{"compound": "amorphous HfO2 with 6.7 F per nm²", "system": "reaction Ru(EtCp)2 → Ru(EtCp)* + EtCp* (Ru(EtCp)2 = bis(ethylcyclopentadienyl)ruthenium) at a full inhibitor layer of aniline (bound by aniline → aniline*; 3.3 per nm²), 1.19 nm² cell, gas at 10 Pa", "method": "transition-state theory on rev-vdW-DF2//r2SCAN+rVV10", "remark": "not checked against measurements; from a constrained structure, not a true saddle; one patch of a glass that a learned potential made; the final products' energy is unknown; the slab has a lower form; with estimated vibrations", "log10 of the net rate per site in s⁻¹ at 150 °C, ignoring competing reactions": -47.9, "log10 of the net rate per site in s⁻¹ at 250 °C, ignoring competing reactions": -39.0, "log10 of the net rate per site in s⁻¹ at 350 °C, ignoring competing reactions": -32.9}